At the r²SCAN+rVV10 level, MgCp2 adsorbed on GaN(0001), with OH on three in four of the top Ga atoms and H2O on the rest (molecular adsorption, coverage 0.95 nm⁻²) (remark: partly dissociated, with a bond stretched by over 18%; the gap nearly closes, so it's sensitive to the cell and method; the slab has an unscreened polarization field; the surface is metastable, as it has a lower form; a bond of the surface opens) shows a shortest Mg_ads–O_surf bond distance of 2.04 Å, a largest change in d(Mg–C) from the free to the adsorbed molecule of 1.525 Å and a largest change in C-C bond length on adsorption of 0.024 Å.